DFT results

HSE06 at r2SCAN's lattice run on cubic GaP, H interstitial defect neighboring N incorporated on the P sublattice, defect charge 0, point group C3v finished: d(N–H) at the defect (64-atom host supercell, 1 k-point) = 1.040 Å
r2SCAN+rVV10 run on (0001) face of GaN with three quarters of its outermost gallium atoms bound to OH and the remainder to H₂O, N atom (in C5H16NSi, which has no bond to the surface; bonded to H, 2 C and Si; donating an H bond to O) of reacted SiMe3(NMe2) (turned into C5H16NSi (with H from the slab, with no bond to the surface)), surface coverage 0.95 nm⁻² (remark: the slab has an unscreened polarization field; the surface is metastable, as it has a lower form; other products may be lower) finished: N-H bond distance = 1.08 Å, N-C bond distance = 1.49 Å, N-Si bond distance = 1.85 Å, H···O hydrogen-bond length (as donor) = 1.58 Å, z − z(top heavy atom of the adsorbate-free surface) = 2.4 Å
r2SCAN+rVV10 run on GaAs(100)-(2×2), ending in As dimers with one H each, N atom (in C5H16NSi, which has no bond to the surface; bonded to H, 2 C and Si) of reacted SiMe3(NMe2) (turned into C5H16NSi (with H from the slab, with no bond to the surface)), coverage 0.78 per nm² (remark: other products may be lower) finished: N-H bond distance = 1.10 Å, N-C bond distance = 1.48 Å, N-Si bond distance = 1.85 Å, z − z(top heavy atom of the adsorbate-free surface) = 2.6 Å